Computed values

## gas-phase negative ion formation via e⁻ + CuCl(OH) → Cu(OH) + Cl⁻
PBE0-D3(BJ)//ωB97X-D3(BJ) results
remark: not checked against measurements; the double hybrid and the other functionals disagree
0 K thermochemical threshold energy: -0.23 eV

## the gas-phase ion-pair formation e⁻ + InMe2(SMe) → InMe2⁺ + SMe⁻ + e⁻
ωB97M-V//ωB97X-D3(BJ) results
remark: not checked against measurements
0 K thermochemical threshold energy: 7.16 eV

## O-loss channel forming Cr(OH)⁻ in DEA to gaseous CrO(OH)
CCSD(T)//ωB97X-D3(BJ) results
remark: not checked against measurements; some of this molecule's thresholds have a large triples correction
0 K thermochemical threshold energy: 4.84 eV

## e + CFCl2I → I + CFCl2+ + 2e (dissociative ionization, gas phase)
B2GP-PLYP-D3(BJ)//ωB97X-D3(BJ) results
remark: this method's mean absolute error is over its lab check's limit
0 K thermochemical threshold energy: 9.99 eV